Simulation summary

crystal  space group  system  method  remark  result
Pd5Se4  No. 14  point defect S_Se (site 1 of 2), 1 in every 16 substituted  HSE06  doubtful: it includes the strain energy of another functional's geometry  substitution energy E_sub 0.09 eV
YSc2Al  No. 123  neutral point defect Al_Sc, pure-element reservoirs, 32-atom supercell  BEEF-vdW  -  ΔEf -0.44 eV
ZrNiGe  Pnma  -  GAM  doubtful: it includes the strain energy of another functional's geometry  formation enthalpy -0.75 eV per atom
Bi2O3  Pbcn  (010) surface, 7.8 Å film  HSE06  -  surface energy per unit area 0.18 J m-2